Simulation summary

Al2MnO4 spinel (Fd-3m) by PBE+U → formation energy -3.0 eV/atom; vs measured: formation enthalpy = -2104.6 kJ/mol (298 K)